| formula | space group | system | theory | remark | calculated widest gap near the Fermi level [eV] | calculated gap between filled and empty levels [eV] | lab value |
|---|---|---|---|---|---|---|---|
| zinc-blende BeS | - | Co(Be), 1 out of 27 | DSH | doubtful: the step to a band edge, which was taken from another method's bands, may not hold here | 4.925 | 4.925 | undoped BeS (F-43m): band gap 5.5 eV |
| ZnCd5MgTe7 | R3m, No. 160 | - | HSE06 | - | 1.649 | 1.649 | - |